Calculated properties

| Crystal | Space group | System | Method | Remark | Result |
|---|---|---|---|---|---|
| Al | Fm-3m | Ar migration by the interstitial mechanism, at rest Ar takes a site of Al and pushes that atom out | r²SCAN+rVV10 + harmonic transition-state theory on rescaled r²SCAN geometries and vibrations | not checked against measurements; the small cell strains the interstitial, raising its energy; the small cell strains the saddle, raising its energy; most of the impurity would be trapped at vacancies, so a measured diffusivity would be lower; reaching this path from the most stable site may cost more | log10 of the diffusion coefficient in m²/s at 100 °C -16.4; log10 of the diffusion coefficient in m²/s at 400 °C -12.2; log10 of the diffusion coefficient in m²/s at 800 °C -10.2; effective activation energy of diffusivity, −kB d(ln D)/d(1/T), at 400 °C 0.70 eV; common logarithm of the diffusion frequency factor D₀ in m²/s at 400 °C -7.0 |
| Q³ α-cristobalite SiO2(101) surface (4.9 SiOH nm⁻²) | - | band of the bend of OH bonded to Si (mixed with the Si-O stretch of OH bonded to Si; one mode per cell) at the reacting site after the step O-HfCl3* + H2S → O-HfCl2(SH)* + HCl (earlier: HfCl4 binds at O-H and loses Cl as HCl), 1.6 nm² surface cell | rev-vdW-DF2 | such values missed their lab check in r2SCAN+rVV10; the product may have lower forms | harmonic frequency ω 1006 cm-1 |
| ordered In0.25Al0.75As | P-43m, No. 215 | Ti at an interstitial site (Ti_i), chemically ordered alloy | DFT-HSE06 | a lower state may be missing; less sure for a partly filled d or f shell; this method missed its lab check | (+/2+) thermodynamic transition level above the valence band edge 0.78 eV; (+/2+) thermodynamic transition level below the conduction band edge 1.37 eV |
| Hf(NMe2)4 adsorbed on AlN(10-10), with one OH on each top Al and one H on each top N | - | intact molecule, surface coverage 1.08 nm^-2 | r²SCAN+rVV10 | the surface is metastable, as it has a lower form; at best metastable, as a reacted form is lower in r2SCAN+rVV10 | shortest interfacial Hf-O bond, adsorbate Hf to substrate O 2.40 angstrom; closest H···N hydrogen-bonding contact, surface O-H as donor 1.73 angstrom; largest Δr(Hf–N) upon adsorption 0.076 angstrom; largest Δr(C–N) upon adsorption 0.012 angstrom |
| fully passivated Si(100)-2×1 with one NH2 on each dimer atom along one side of the row and one H on each along the other | - | band of the wag of NH2 bonded to Si (2 modes per cell) at the reacting site before the step N-H* + Hf(NEtMe)4 → N-Hf(NEtMe)3* + HNEtMe, 1.2 nm² surface cell | DFT-PBEsol | not checked against measurements; rough, from few k-points | infrared band strength per cell, summed over the two in-plane axes 450 km/mol |
| bare GaN(10-10) surface | - | surface Ga atom (bonded to 3 N, and to N of the adsorbate; level with the adsorbate-free surface's top heavy atom; Ga-N 1.87 to 1.96 Å, Ga-adsorbate N 2.01 Å) beside intact adsorbed Ti(NMe2)4, surface concentration Γ = 1.01 nm⁻² | r²SCAN on r²SCAN+rVV10 geometries | partly dissociated, with a bond stretched by over 18% | initial-state Bader charge of Ga (no core hole) 1.62 e; QTAIM charge of Ga in the presence of the core hole, including the hole's charge 1.93 e |
| ferroelectric orthorhombic HfO2 | - | Sc-Si pair (Sc_Hf–Si_Hf), charge -2, spin 1/2, about C1 symmetry, nucleus: O with 1 Si at 1.70 Å and 2 Hf at 2.09 to 2.24 Å, 1.7 Å from the atom with the most spin | PBEsol on HSE06 geometries | the electron may be partly the host's own | isotropic ¹⁷O hyperfine constant A_iso -36.7 MHz; uniaxial hyperfine constant b of the oxygen-17 nucleus (A∥ = a + 2b) -6.11 MHz; local spin population from Voronoi analysis 0.040 electrons |
| low-k OSG Si-C scission by OH⁻(aq) with N(CH3)4⁺(aq) (cluster model Si(OH)2F-CH3) | - | associative mechanism, 3 additional explicit waters, preformed etchant complex at 1 mol/L | ωB97M-V/C-PCM//B3LYP-D4 | this method missed its lab check | ΔGRC relative to isolated reactants (T = 25 °C) -27.7 kJ mol⁻¹; ΔG of TS1 for Si-O bond formation at 25 °C with respect to the separate reactants 18.0 kJ mol⁻¹; Gibbs free energy change for forming the intermediate adduct from the separated reactants at 25 °C -13.5 kJ mol⁻¹; G_rel(TS2) at 25 °C (Si–C bond rupture and H transfer, separated reactants = 0) 98.0 kJ mol⁻¹; relative Gibbs energy of the post-reaction complex (25 °C, separated reactants as zero) -120.0 kJ mol⁻¹ |
| W vacancy near the interface of a-HfO2 on single-layer WSe2 | - | 3.2 Å inside the 1L-WSe2 from interface 1, site with 6 bonds to Se | HSE06+D3(BJ) | one site in one model; the carrier is trapped on other atoms nearby; the defect moves or rebonds away from this site | integrated spin density in charge state 0 0.00 μ_B; closest Se–Se distance across the vacancy at charge 0 2.94 angstrom |
| O_i near the a-Al2O3/a-In3GaZn2O8 interface | - | 3.6 Å into the amorphous Al2O3 from interface 1, bonded to 1 Al + 1 In + 1 O at charge +1, bonded to 3 Al at charge -2 | DFT-r2SCAN | one site in one model; not converged with the cell's size; its depth differs with its charge; the same calculation in HSE06 missed its lab check | spacing of the (q/q−1) and (q+1/q) charge transition levels, U_eff = ε(q/q−1) − ε(q+1/q), at q = 0 0.80 eV |
| Si28B6P4O75 model of BPSG with three B and two P for every 14 Si | - | reaction P=O + H2 → P(H)-OH of one molecule with one P=O bond, at the bond with the lowest TS energy found | PBE0-D3(BJ) on r²SCAN+rVV10 geometries | barely checked against measurements; the glass is a bond-switching model; probably about 0.2 eV too low, to judge by coupled cluster on molecules | activation energy Ea from the lowest-energy pre-reaction state at the bond 1.23 eV |
| cubic GaAs | - | Ga-S pair (Ga_As–S_As), charge 0, spin 1/2, about C1 symmetry, nucleus: Ga with 1 Ga at 2.38 Å, 2 As at 2.47 to 2.49 Å and 1 S at 2.52 Å, 2.38 Å from the atom with the most spin | DD-PBE0 on HSE06 geometries | sensitive to the k-mesh | local spin population from Voronoi analysis 0.015 electrons |
| amorphous In2O3 | - | O atom (neighbours In at 2.03 Å (which has 5 O), In at 2.06 Å (6 O), In at 2.12 Å (6 O)), defect-free, melt-quenched sample 6, broadened by 1 eV, energy scale aligned to the experimental peak of ZnO | LAK with a full core hole on r²SCAN geometries | not checked against measurements; a learned potential made the glass | maximum cross-section σ_max of the 1st of 4 O K-edge absorption peaks 0.71 Mb; O K-edge XANES peak height (absolute cross section, 2nd of 4 peaks) 0.80 Mb; O K-edge XANES intensity at the top of peak 3 of 4 (as a cross section) 0.63 Mb; O K-edge XAS intensity at the top of peak 4 of 4 (as a cross section) 0.54 Mb |
| zinc-blende GaSb | F-43m, No. 216 | substitutional Cl on the Sb site (Cl_Sb), defect charge of +2 | DFT-r2SCAN | - | distance between Cl and its 2 nearest Ga neighbours 2.61 angstrom; Cl–Ga distance (3rd to 4th nearest Ga atoms) 3.20 angstrom |
| amorphous InGaZnO_x (In/Ga/Zn molar ratio 1/3/6) | - | O atom (neighbours Ga at 1.94 Å (which has 5 O), Zn at 2.04 Å (4 O), Zn at 2.19 Å (4 O), Zn at 2.22 Å (5 O)), defect-free, melt-quenched sample 5, broadened by 1 eV, energy scale aligned to the experimental peak of ZnO | LAK with a full core hole on r²SCAN geometries | such values missed their lab check; a learned potential made the glass | O K-edge absorption onset at a cross section of 0.25 Mb 531.57 eV; E_centroid (O K-edge XAS, 528–548 eV) 538.38 eV; O K-edge XAS peak position (1st of 3 peaks) 533.9 eV; O K-edge photoabsorption peak location (no. 2 of 3) 537.3 eV; energy of the 3rd of 3 peaks in the O K-edge XAS spectrum 545.8 eV |
| bare Ag(111) following fluorine adsorption, 3.5 × 10¹⁴ cm⁻² F added | - | 0.86 nm² supercell | rev-vdW-DF2//r²SCAN+rVV10 | r2SCAN+rVV10 missed its lab check on level shifts | φ 5.79 eV; work function change relative to the unmodified surface 1.06 eV |
| interstitial O near the interface of SiO2 with the polar 4H-SiC faces, (0001) and (000-1) | - | SiO2/4H-SiC interface 2 (C face, (000-1)), 4.9 Å into the 4H-SiC, bonded to 1 C and 2 Si for q = +2, to 3 Si for q = -2 | DFT-r2SCAN | one site in one model; the same calculation in HSE06 missed its lab check | position of the 0/-2 charge transition level relative to the valence-band maximum of 4H-SiC 2.35 eV |
| gaseous Co(CO)2(NO)(PH3) | - | name: dicarbonyl(nitrosyl)(phosphine)cobalt | binary-encounter-Bethe (BEB) theory on G0W0 levels//ωB97X-D3(BJ) | not checked against measurements; spin-contaminated | σ_ion (total, electron impact, 50 eV) 15.9 Å²; σ_ion (total, electron impact, 70 eV) 17.5 Å²; σ_ion (total, electron impact, 100 eV) 17.8 Å²; σ_ion (total, electron impact, 200 eV) 15.4 Å²; σ_ion (total, electron impact, 500 eV) 9.83 Å²; σ_ion (total, electron impact, 1000 eV) 6.18 Å² |
| hydroxylated monoclinic ZrO2(-111), with 4.5 bridging OH per nm² | - | surface Zr atom (bonded to 6 O; 1.8 Å below the adsorbate-free surface's top heavy atom) beside intact adsorbed GaEt3, coverage 0.75 per nm² | r²SCAN ΔSCF on r²SCAN+rVV10 geometries | its lab check passed, but had no case like this; a bond of the surface opens; less sure for a transition metal in a compound | Zr 3d5/2 BE shift from the substrate signal 0.02 eV; initial-state term of ΔEB(Zr 3d5/2) relative to the substrate line 0.05 eV; relaxation contribution to the Zr 3d5/2 chemical shift with respect to the substrate peak -0.03 eV |
| α-Al2O3 | - | F at an interstitial site (F_i), charge state +1, free-carrier scattering neglected, directionally averaged | r²SCAN + T-matrix and Boltzmann transport | this method missed its lab check on dopants that give free carriers; the defect's scattering is probably a little low; may not be converged in the phonon mesh | threshold defect concentration (10% decrease in lattice thermal conductivity κ_lat, 300 K) 2.9e+19 cm^-3; threshold defect concentration (50% decrease in lattice thermal conductivity κ_lat, 300 K) 4.2e+20 cm^-3 |
| CoAl | Pm-3m, No. 221 | Ar bound to the Co vacancy, 8 Al and 6 Co around the argon atom | DFT-r2SCAN | run without spin, though r2SCAN would give the crystal moments | shortest argon-aluminum distance 2.57 angstrom; shortest argon-cobalt distance 2.90 angstrom; off-center displacement of Ar from the vacancy at the nearest ideal Co site 0.00 angstrom |
| β-Si3N4(0001) functionalized with NH2 at 6.0/nm² and NH at 6.0/nm² | - | band of the antisymmetric N-H stretch of NH2 bonded to Hf (the lower in wavenumber of 2 such; one mode per cell) at the reacting site before the step N-HfCl(NH2)2* + NH3 → N-Hf(NH2)3* + HCl (earlier: HfCl4 binds at N-H and loses Cl as HCl, then NH3 replaces the grafted group's Cl with NH2, releasing HCl (twice)), 1.5 nm² surface cell | DFT-PBEsol | such values missed their lab check in r2SCAN+rVV10 | harmonic frequency ω 3424 cm-1 |
| a-InGaZnO4 functionalized with OH at 6.9 groups/nm² | - | C atom (in C8H20N2OTa; bonded to 2 H, N and C; one of 2 alike) of the adsorbed product of the step O-Ta(NtBu)(NEt2)2* + H2O → O-Ta(NtBu)(NEt2)(OH)* + HNEt2 (earlier: Ta(NtBu)(NEt2)3 binds at O-H and loses NEt2 as HNEt2), surface concentration Γ = 0.86 nm⁻² | PBEsol ΔSCF on r²SCAN+rVV10 geometries | its lab check passed, but had no case like this; one small patch, and a learned potential made the glass; the surface is metastable, as it has a lower form; the product may have lower forms | EB(C 1s) (adsorbate-free surface E_vac = 0, calibrated to one experimental line) 289.72 eV |
| bare NiSi(010), in the setting Pnma, whose b is the shortest axis | - | Ta atom (bonded to 5 N) of intact adsorbed Ta(NMe2)5, coverage 0.44 per nm² | RPBE ΔSCF on r²SCAN+rVV10 geometries | not checked against measurements; the thin slab distorts; the surface is metastable, as it has a lower form; at best metastable, as a reacted form is lower; less sure for a transition metal in a compound | core-level Ta 4f7/2 binding-energy shift (relative to Ta bonded to 5 N in gaseous Ta(NMe2)5, after adding the adsorbate-free surface's work function) 0.39 eV |